KCu$_{4}$S$_{3}$ (P4/mmm) by r2SCAN+rVV10 => net magnetization 0.00 μ_B/atom
NaCuO2 (Fd-3m) by r²SCAN => net magnetization 0.50 μ_B/atom
BiNiO(AsO$_{4}$) (P-1) by GGA-PBE => net magnetization 0.00 μ_B/atom
PaO$_{2}$Cl (P2$_{1}$/c) by r²SCAN => net magnetization 0.00 μ_B/atom
Th3MgRh2Pb3 (P63mc) by r²SCAN => net magnetization 0.00 μ_B/atom
Li$_{2}$Mg$_{5}$B$_{4}$N$_{8}$ (I222) by r²SCAN => net magnetization 0.00 μ_B/atom
HfTiNb$_{2}$Ge (I-4m2) by r²SCAN => net magnetization 0.00 μ_B/atom
RbTi(CO$_{3}$)$_{2}$ (P-4n2) by r2SCAN+rVV10 => net magnetization 0.00 μ_B/atom
titanium(IV) oxide (TiO$_{2}$) (P4$_{2}$/nmc) by r²SCAN => net magnetization 0.00 μ_B/atom
NiFeSiO$_{4}$ (Imma) by r2SCAN+U (remark: the magnetic order is undecided) => net magnetization 0.86 μ_B/atom
VMoF5 (C2/c) by r2SCAN+U => net magnetization 0.00 μ_B/atom
CaMn$_{2}$(OH)$_{8}$ (I4$_{1}$/a) by r2SCAN+U+rVV10 => net magnetization 0.00 μ_B/atom
VFeAs2 (Pmc21, no. 26) by r²SCAN => net magnetization 0.00 μ_B/atom
ZrCuSiP (P4/nmm) by GGA-PBE => net magnetization 0.00 μ_B/atom
TlInF$_{6}$ (R-3) by r2SCAN+rVV10 => net magnetization 0.00 μ_B/atom
Sn$_{2}$Mo$_{3}$O$_{8}$ (R3m) by r2SCAN+rVV10 => net magnetization 0.00 μ_B/atom